1. ordered Hf0.5Zr0.5O2 (Pc), Sc at the Hf position (ScHf), N↑ − N↓ equivalent to 1 μB at q = 0 and 0 μB at q = -1: r2SCAN (remark: the same atoms are lower as another defect; the host also self-traps holes; such energies were too low in their lab check) E_opt (vertical), hole photoionization to the valence band from charge 0 1.04 eV
2. inward diffusion of N at the Si-terminated ZrSi2(021) surface, axes c < a < b, the most weakly bound atom of an adsorbed layer of 4.9 N atoms/nm² (3 per cell), with the others left on the surface, from its most stable site up to 2.58 Å deep to that 2.58 to 5.16 Å deep: r2SCAN+rVV10 + harmonic transition-state theory on rescaled rev-vdW-DF2 geometries and vibrations (remark: not checked against measurements; a lower route may have been missed) rate constant at 200 °C expressed as log₁₀(k/s⁻¹) -13.4, rate constant at 300 °C expressed as log₁₀(k/s⁻¹) -8.8, rate constant at 400 °C expressed as log₁₀(k/s⁻¹) -5.5
3. HfSiO4 (hafnium(IV) silicate) (I4_1/amd), F–vacancy complex (FO–VO), charge 0, spin 1/2, about Cs symmetry, nucleus: Hf with 1 F at 2.06 Å and 7 O at 2.07 to 2.29 Å, 4.36 Å from the atom with the most spin: PBEsol on HSE06 geometries (remark: hardly checked against measurements for such a metal; this charge is never the stable one; the orbital term is left out, and may be large; the isotropic part lacks core polarization) ¹⁷⁷Hf isotropic hyperfine parameter a_iso 19.1 MHz, ¹⁷⁷Hf dipolar HFC A_dip (A∥ = A_iso + 2A_dip) 1.19 MHz
4. F on O's site in amorphous In-Ga oxide (In:Ga = 1:1), mean over sites: r2SCAN (remark: a learned potential made the glass; not checked against measurements; a lower hop is often missed; one hop doesn't show how mobile it is) lowest F hopping barrier, q = +1 1.23 eV
5. H3PO4-induced splitting of InF2(H2O)-OIn(OH)2(H2O) (In2O3 model cluster) at its In–O bond under aqueous conditions, 3 additional explicit H₂O, etchant at 1 mol L⁻¹, path starting with binding of the new group at the metal center: ωB97M-V/SMD//B3LYP-D4 (remark: this method missed its lab check; includes the metal's uptake of water; the metal may hold too few waters; forms with a further bridge, which can be much lower, were left out) ΔE_elec of the reactant complex vs. separated reactants -199.3 kJ mol⁻¹, relative electronic energy of TS1 (In–O bond forming, separated reactants = 0) -176.1 kJ mol⁻¹, electronic energy of the uncleaved intermediate with a new non-water group attached to the metal, relative to the sum of the isolated reactant energies -215.1 kJ mol⁻¹, relative electronic energy of transition state 2 (In-O scission and H transfer, separated reactants as zero) -179.3 kJ mol⁻¹, E_elec(PC) rel. to isolated reactants -192.3 kJ mol⁻¹
6. reaction Mo(C6H6)2* → Mo(cyclo[CCHCHCHCHCH])(C6H6)* + H* on Si-terminated tetragonal MoSi2(112) precovered with 4.8 I per nm², A = 1.65 nm²: harmonic transition-state theory on rev-vdW-DF2 (remark: this method missed its lab check on clean surfaces' barriers; includes a transfer of charge that depends on the cell, and is probably overstated; the surface itself rearranges; the layer rearranges into a higher form than its reference, and a lower one may exist; only an estimate, as no saddle converged; may be too fast, as any rise to the separated fragments isn't counted) log₁₀ of the forward rate constant k_f (s⁻¹) at 200 °C -1.3, log₁₀ of the forward rate constant k_f (s⁻¹) at 300 °C 1.0, log₁₀ of the forward rate constant k_f (s⁻¹) at 400 °C 2.6
7. SiO2(101) (α-cristobalite, 4.9 single silanols/nm²), band of the Si-O stretch of O bonded to Hf and Si (mixed with the Hf-O stretch of O bonded to Hf and Si; one mode per cell) at the reacting site after the step O-Hf(C5H5)(NMe2)2* → O-HfH(C5H5)(NMe2)* + MeN=CH2 (earlier: HfCp(NMe2)3 binds at O-H and loses NMe2 as HNMe2), simulation cell of 1.6 nm²: r2SCAN+rVV10 (remark: not checked against measurements; the product may have lower forms) surface-normal component of the infrared intensity per cell 420 km/mol
8. reaction Ni(Me-amd)2* → Ni(CH3NC(CH3)NCH2)(Me-amd)* + H* on Al-terminated Ni2Al3(10-11), Me-amd: N,N'-dimethylacetamidinate: rev-vdW-DF2 (remark: this method missed its lab check; the barrier may be too low, as DFT didn't follow the whole path) activation energy from the adsorbed reactant 1.34 eV, transition-state energy relative to the gas-phase reactant -4.08 eV
9. bare monoclinic-phase HfO2(-111), reaction AlMe2Cl → AlMeCl* + Me* (dissociative adsorption), simulation cell of area 1.31 nm²: transition-state theory on rev-vdW-DF2//r2SCAN+rVV10 (remark: r2SCAN+rVV10 missed its lab check on barriers; a higher saddle may lie on the way; other bonds change too) common logarithm of the rate coefficient in s⁻¹ for reaction from the adsorbed state at T = 100 °C 3.6, common logarithm of the rate coefficient in s⁻¹ for reaction from the adsorbed state at T = 200 °C 5.5, common logarithm of the rate coefficient in s⁻¹ for reaction from the adsorbed state at T = 300 °C 6.8, common logarithm of the rate coefficient in s⁻¹ for reaction from the adsorbed state at T = 400 °C 7.7
10. monoclinic zirconium oxide, C–Mg complex (CO–MgZr), charge 0, spin 1, on the O site with 3 Zr at a mean 2.09 Å, about C1 symmetry, nucleus: O with 4 Zr at 2.11 to 2.32 Å, 2.61 Å from the atom with the most spin: PBEsol on HSE06 geometries isotropic hyperfine parameter a for ¹⁷O -12.0 MHz, anisotropic part b of the ¹⁷O hyperfine interaction (A∥ = a_iso + 2b) -3.16 MHz, ¹⁷O NQCC -0.89 MHz, ∫(ρ↑ − ρ↓) dV over the atom's Voronoi cell 0.049 electrons
11. rhombohedral BaTiO3 (R3m), interstitial Ru: r2SCAN (remark: the spin is unsure; a lower state may be missing) number of unpaired electrons in the 0 charge state 0.0, m_loc(Ru), q = +6, PAW-sphere projection 1.19 Bohr magnetons, m_loc(Ru), q = +5, PAW-sphere projection 1.71 Bohr magnetons, m_loc(Ru), q = +4, PAW-sphere projection 2.46 Bohr magnetons, m_loc(Ru), q = +3, PAW-sphere projection 2.12 Bohr magnetons, m_loc(Ru), q = +2, PAW-sphere projection 1.53 Bohr magnetons
12. shorted MIM capacitor with a wurtzite GaN(0001) layer and SrVO3(001) electrodes (SrO termination), 8 cation planes thick, cubic perovskite SrVO3 strained to fit the film, abrupt single-domain model, at the interface that the polarization points away from: r2SCAN+rVV10 (remark: not checked against measurements; an electrode reconstructed) distance between the film's outermost cation plane and the first electrode plane 2.97 Å, Δz_buckling (first electrode layer) 0.57 Å, net Bader charge on the half of the electrode adjacent to the interface 3.62 e/nm², average Bader charge per N atom in the film's outermost N layer -1.61 e, furthest extent of the film's nitrogen beyond its last cation layer towards the electrode 0.70 Å
13. a-Ga2O3, O atom (neighbours Ga at 1.84 Å (which has 4 O), Ga at 1.86 Å (4 O), Ga at 1.98 Å (3 O); 2.16 Å from the defect) at an O vacancy (charge 0; the missing O was bonded to 3 Ga; nearest metals Ga at 1.4 Å, Ga at 1.6 Å, Ga at 2.3 Å, Ga at 3.1 Å and Ga at 3.6 Å), broadened by 1 eV, energy scale aligned to the experimental peak of ZnO: r2SCAN with half a core hole (remark: not checked against measurements; a learned potential made the glass) oxygen K-edge photoabsorption cross section at peak 1 of 3 1.30 Mb, O K-edge XAS intensity at the top of peak 2 of 3 (as a cross section) 1.05 Mb, O K-edge NEXAFS cross section at the 3rd of 3 maxima 0.51 Mb
14. amorphous GaZnO_x (Ga/Zn = 1/2), O atom (bonded to 2 Ga and 1 Zn; 3.09 Å from the defect) at interstitial H (charge -1; as H on metal; nearest metals Ga at 1.6 Å, Ga at 2.4 Å, Zn at 3.0 Å, Zn at 3.2 Å and Zn at 3.3 Å): HSE06 on r2SCAN geometries (remark: such values missed their lab check; a learned potential made the glass; usually not the lowest form at this charge; includes a lasting rearrangement of the glass) ¹⁷O quadrupole coupling constant (C_Q) 5.99 MHz
15. reaction NiCp(NO)* → Ni(cyclo[CCHCHCHCH])(NO)* + H* on Ni-terminated δ-Ni2Si(100) (axes b < a < c) precovered with 13.4 Si per nm², A = 1.05 nm²: r2SCAN+rVV10//rev-vdW-DF2 (remark: the same calculation in rev-vdW-DF2 missed its lab check on clean surfaces' barriers; the surface itself rearranges) transition-state energy relative to the gas-phase reactant -1.39 eV
16. gaseous MgH(OiPr), name: hydrido(isopropoxo)magnesium: binary-encounter-Bethe (BEB) theory on G0W0 levels//ωB97X-D3(BJ) (remark: not checked against measurements) total electron-impact ionization cross section at 10 eV 0.0653 Å², total electron-impact ionization cross section at 12 eV 0.735 Å², total electron-impact ionization cross section at 15 eV 2.44 Å², total electron-impact ionization cross section at 20 eV 5.78 Å², total electron-impact ionization cross section at 30 eV 10.2 Å², total electron-impact ionization cross section at 50 eV 13.6 Å²